Simulation summary

Compound; Symmetry; Theory; Shear modulus G [GPa]; Young's modulus E [GPa]; Lateral contraction ratio ν; ρ_calc [g cm⁻³]; Bulk modulus [GPa]; Universal anisotropy
Sc4Au2ZnGa; R-3m; r²SCAN; 32.3; 87.4; 0.35; 7.70; 97.4; 2.4